Simulation summary

compound & space group & case & theory & remark & result \\
\hline
monoclinic BiPb2Ba4AsSb2 & #6 & - & HSE & - & calculated Eg^dir 0.580 eV; reciprocal of the direction-averaged inverse hole effective mass 0.424 m0 \\
ZrRh & Pnma & - & LDA & - & near-Fermi-level density of states (DOS, window half-width ≈ 0.2 eV) 0.547 states/eV per atom \\
tetragonal SnGdS & #129 & - & GGA-PBEsol & - & elastic stiffness coefficient c44 -0.74 GPa; largest local spin magnetic moment μ_spin 6.916 Bohr magnetons \\
monoclinic Ag3ScY2O6 & #12 & - & LDA & doubtful: it includes the strain energy of another functional's geometry & formation energy -2.55 eV/atom \\
triclinic Ba4Si3GeO12 & #1 & - & r²SCAN & - & reciprocal of the direction-averaged inverse hole effective mass 4.042 m0; G_VRH 29.74 GPa; Hill-averaged Young's modulus 76.52 GPa; highest phonon frequency at q = 0 for the cell used in the calculation 1021 cm^-1; ΔH_mix relative to BaSiO3 (P212121) and BaGeO3 (P212121) 2.003 meV/atom; isotropic Poisson ratio (VRH) 0.287 \\
orthorhombic CuW3 & #71 & - & r²SCAN & - & formation energy 0.36 eV/atom \\
InGaSe2Te & Cm & -2.25% biaxial strain in the (001) plane, other dimensions held & r2SCAN+D3(BJ) & - & min. optical phonon freq. at Γ (imag. as negative) 15.14 cm^-1 \\
tetragonal ReV7 & #139 & - & AM05 & - & near-Fermi-level density of states (DOS, window half-width ≈ 0.2 eV) 1.355 states/eV per atom \\
CsZnAs & C2/m & - & r2SCAN+D3(BJ) & - & formation energy -0.54 eV/atom \\
FePd & I41/amd & +1% biaxial strain in the (001) plane & r²SCAN & - & calculated bandgap energy 0.00 eV \\
BeZnSe2 & Pmn21 & - & r2SCAN+D3(BJ)-ATM & - & calculated bandgap energy 2.88 eV \\
trigonal PbInScI6 & #149 & - & PET-OMat-S (machine-learned potential) & - & volume per atom 45.9 Å^3/atom \\
tetragonal Al2LiNaTe4 & #82 & - & PET-OMAD-S+D3(BJ) (machine-learned potential) & - & min. optical phonon freq. at Γ (imag. as negative) 26.65 cm^-1 \\
tetragonal Zn3Mg2S4Se & #119 & - & PBE0+SOC & - & calculated Eg^dir 4.088 eV \\
tetragonal SnPt2Rh & #123 & - & r²SCAN & - & lattice parameter a 3.950 Å; unit-cell edge length c 4.061 Å; volumetric mass density 16.03 g/cc; avg. NN distance rNN 2.793 Å; shortest Pt–neighbor distance in the first coordination shell 2.793 Å; maximum first-shell Pt–neighbour separation r_max 2.833 Å \\
trigonal BaSrZn2SiAl & #156 & - & r²SCAN & - & volume per atom 26.9 Å^3/atom \\